{"formula": "Cs3Bi3SeS5", "sg": "#8", "xc": "HSE06", "remark": "doubtful: it includes the strain energy of another functional's geometry", "alloy formation enthalpy from the R3m parent compounds CsBiSe2 and CsBiS2 [meV per atom]": 1.768}
{"formula": "CsBiSeS", "sg": "#8", "xc": "HSE06", "remark": "doubtful: it includes the strain energy of another functional's geometry", "alloy formation enthalpy from the R3m parent compounds CsBiSe2 and CsBiS2 [meV per atom]": 5.846}